DFT results

antiperovskite Ti3InN, silicon substitutional on titanium, 1 of 24 replaced by DFT-r2SCAN (remark: doubtful: the moment doesn't fit the electron count, so bands are partly filled on this k-mesh) => total spin magnetic moment of the cell 7.336 Bohr magnetons, largest atomic spin magnetic moment 0.489 Bohr magnetons
Sn4GeTe5 in R-3m by DFT (LDA) (remark: doubtful: it includes the strain energy of another functional's geometry) => formation energy per atom -0.24 eV per atom
Sc6GaN7 in I4/mmm by DFT-r2SCAN => lattice constant a 3.165 Å, c 31.14 Å
K2Sn3Te5 in C2/m, (100)-oriented surface, 20.4 Å thick by DFT-HSE06 => CBM depth below vacuum 3.62 eV
Cu6NbO8 in Fm-3m, neutral oxygen vacancy, 30-atom supercell, elemental reference states by r2SCAN+D3(BJ) (remark: doubtful: it includes the strain energy of another functional's geometry) => defect formation energy 1.44 eV
Sc12In3Sn in P4/mmm, Pb substituting for In (site 1 of 2), 1 in 6 by DFT-PBEsol (remark: doubtful: the average over energy may be far from the value at the Fermi level itself, and can even change the other way) => electronic density of states near the Fermi level (within about 0.4 eV) 1.491 states/eV per atom
Ac4Cd4AsP3O4 in I4mm by DFT-r2SCAN => formation energy per atom -2.01 eV per atom
InBP2 in R3m, S substituting for P (next to 3 B), 6.25% S by rev-vdW-DF2 (remark: doubtful: the cells may differ in a second way, such as a distortion that only some of them made, so their differences needn't come from the stated change) => electronic density of states near the Fermi level (within about 0.4 eV) 0.164 states/eV per atom